DFT results

- monoclinic ordered LiGaSe$_{1.5}$S$_{0.5}$ in Cm, monoclinic, biaxially strained by +2% in the (001) plane: PBEsol average volume per atom 22.4 Å³ per atom
- rhombohedral ordered ZnSn$_{0.5}$Ge$_{0.5}$O$_{3}$ in R3, rhombohedral, uniaxially strained by -1.5% along [0001]: rigid-ion Morse (force field) average volume per atom 10.1 Å³ per atom
- monoclinic ordered PtGe$_{0.25}$Si$_{0.75}$ in Pm, monoclinic: PBEsol average volume per atom 15.2 Å³ per atom
- Ge9Si in I-4m2, -2.4% biaxial strain in the (001) plane: PBEsol average volume per atom 21.8 Å³ per atom